monoclinic Be2Ge2As3P [C2], hole transport; r²SCAN + spin-orbit coupling (remark: The undoped crystal's own electrons and holes change the coefficient by 10 μV/K or more up to 10¹⁸ per cm³ at 900 K, and the second set's often at heavier doping and lower temperature too. Those values hang on the gap, and on giving electrons and holes the same relaxation time. r2SCAN usually makes a gap too narrow. HSE06 gives these bands a gap of 1.24 eV); S at carrier concentration 1e+18 cm⁻³ and T = 600 K 542 μV/K; S at carrier concentration 1e+19 cm⁻³ and T = 600 K 349 μV/K; S at carrier concentration 1e+20 cm⁻³ and T = 600 K 181 μV/K; S at carrier concentration 1e+21 cm⁻³ and T = 600 K 69 μV/K
tetragonal TaHfScO6 [P4_2nm]; r2SCAN meta-GGA; largest linear electro-optic coefficient 0.89 pm/V; maximum electro-optic figure of merit n³r 9.10 pm/V; maximum electro-optic figure of merit n³r/ε (ε along the field) 0.30 pm/V
tetragonal CuK2Cs4Si2O8 [P4_2/mnm]; r²SCAN and HSE06; max. polar LO freq. 956 1/cm
SrZnAsF [P4/nmm]; r2SCAN meta-GGA; one-dimensional r.m.s. amplitude of vibration of strontium atoms at 0 K 0.042 Å; one-dimensional r.m.s. amplitude of vibration of zinc atoms at 0 K 0.048 Å; one-dimensional r.m.s. amplitude of vibration of arsenic atoms at 0 K 0.042 Å; one-dimensional r.m.s. amplitude of vibration of fluorine atoms at 0 K 0.062 Å
La2SiO4Se [Pbcm], holes; HSE06 + spin-orbit coupling; S at carrier concentration 1e+18 cm⁻³ and T = 900 K 734 μV/K; S at carrier concentration 1e+19 cm⁻³ and T = 900 K 536 μV/K; S at carrier concentration 1e+20 cm⁻³ and T = 900 K 337 μV/K; S at carrier concentration 1e+21 cm⁻³ and T = 900 K 135 μV/K
alpha-NaFeO2-type HfSrN2, at 300 K; r2SCAN meta-GGA; single-grain lattice thermal conductivity κl (a axis, 100 nm grain) 6.3 W m⁻¹ K⁻¹; b-axis κph within one 100 nm crystallite 6.3 W m⁻¹ K⁻¹; intragrain lattice thermal conductivity along c for a grain size of 100 nm 4.0 W m⁻¹ K⁻¹
orthorhombic Rb2SiAs2 [Ibam]; r²SCAN+rVV10; E_form -0.58 eV atom⁻¹
Ba2CaUO6 [P21/c], electrons; HSE06 + spin-orbit coupling (remark: The electrons are so heavy that they may hop rather than move in bands, which the calculation assumes); S at carrier concentration 1e+18 cm⁻³ and T = 300 K -815 μV/K; S at carrier concentration 1e+19 cm⁻³ and T = 300 K -617 μV/K; S at carrier concentration 1e+20 cm⁻³ and T = 300 K -418 μV/K; S at carrier concentration 1e+21 cm⁻³ and T = 300 K -214 μV/K
NaErGeO4 [Pnma]; r2SCAN meta-GGA; highest phonon frequency ω_max 861 1/cm; highest LO phonon frequency at Γ 861 1/cm; average phonon frequency 348 1/cm; Debye temperature θD from the average phonon frequency 667 K; maximum phonon gap width Δω_max 100 1/cm; zero-point vibrational energy (ZPVE) 64.7 meV per atom
rhombohedral Mg4Te3Se [R3m]; r²SCAN+rVV10; energy above the convex hull 26 meV per atom; cohesive energy (E_coh) 3.30 eV atom⁻¹; density 3.69 g/cm³; formation enthalpy with spin-orbit coupling -1.107 eV atom⁻¹
rhombohedral IrYBa3O6 [R-3c], hole transport; HSE06 + spin-orbit coupling (remark: The holes are so heavy that they may hop rather than move in bands, which the calculation assumes); S at carrier concentration 1e+18 cm⁻³ and T = 600 K 782 μV/K; S at carrier concentration 1e+19 cm⁻³ and T = 600 K 584 μV/K; S at carrier concentration 1e+20 cm⁻³ and T = 600 K 384 μV/K; S at carrier concentration 1e+21 cm⁻³ and T = 600 K 180 μV/K
Rb2PdF6 [P63mc], at 300 K; r2SCAN meta-GGA; Λ_median of heat-carrying phonons 5.6 nm; median group speed of heat-conducting phonon modes 1.6 km/s; median phonon scattering time for heat-carrying modes 3.4 ps
monoclinic Ag2BaSiSe2S2 [C2]; r²SCAN and r²SCAN+rVV10 (remark: signs depend on the cell's orientation); electro-optic tensor element r43 -4.85 pm/V; electro-optic tensor element r12 1.86 pm/V; electro-optic tensor element r61 1.74 pm/V; electro-optic tensor element r32 -1.69 pm/V; electro-optic tensor element r41 -1.54 pm/V; electro-optic tensor element r63 -1.20 pm/V
orthorhombic TaBi3O7 [C222_1], electron carriers; HSE06 + spin-orbit coupling; S at carrier concentration 1e+18 cm⁻³ and T = 900 K -749 μV/K; S at carrier concentration 1e+19 cm⁻³ and T = 900 K -551 μV/K; S at carrier concentration 1e+20 cm⁻³ and T = 900 K -352 μV/K; S at carrier concentration 1e+21 cm⁻³ and T = 900 K -154 μV/K
Li6WN4 [P42/nmc], at 600 K; r2SCAN meta-GGA; Λ_median of heat-carrying phonons 19 nm; median group speed of heat-conducting phonon modes 3.8 km/s; median phonon scattering time for heat-carrying modes 5.2 ps
monoclinic Ca5P8 [C2/m], at 600 K; r2SCAN meta-GGA; lattice component of thermal conductivity (κl) 2.6 W m⁻¹ K⁻¹; isotopically pure κph 2.6 W m⁻¹ K⁻¹; lattice thermal conductivity at a crystallite size of 100 nm 2.1 W m⁻¹ K⁻¹; phononic thermal diffusivity 1.4 mm²/s; volumetric heat capacity at constant volume 1.78 MJ/(m³ K); heat-capacity-weighted mean anharmonic linewidth relative to frequency (%) 2.8